Rh2Pd in I4/mmm, Cu substituting for Rh, 1 in 18 | OFR2 | near-Fermi-level density of states (DOS, window half-width ≈ 0.4 eV): 1.592 states/eV per atom
coulsonite (FeV$_2$O$_4$), Mg$_{\mathrm{Fe}}$ defect, substitution level 1/4 | DFT-r2SCAN | near-Fermi-level density of states (DOS, window half-width ≈ 0.4 eV): 0.528 states/eV per atom | spin polarization near the Fermi level: 99.98 % | M$_{tot}$ per cell: 4 μB | largest local spin magnetic moment μ$_{spin}$: 3.603 μB